Computed values

- the gas-phase protolysis Hf(CH3O)4 + PH3 → Hf(CH3O)3(PH2) + CH3OH: r2SCAN-D4//ωB97X-D3(BJ) (remark: the same calculation in ωB97M-V missed its lab check on transition metals' reaction enthalpies) heat of reaction ΔH at 298 K 108.3 kJ mol⁻¹
- GaN, iron atom occupying a gallium lattice site neighboring hydrogen in an interstitial position (Fe(Ga)–Hᵢ), total magnetization (μB): 5 for q = +1, 4 for q = 0, metastable minimum for q = +1: DD-r2SCAN + one-dimensional multiphonon theory with HSE06 coupling (remark: the carrier changes its orbital on the way; one vibration describes it poorly; from an extrapolated curve; other routes probably dominate; such values missed their lab check badly, and real capture can be far faster) direct MPE electron capture cross section at room temperature (initial charge +1) 7e-17 cm²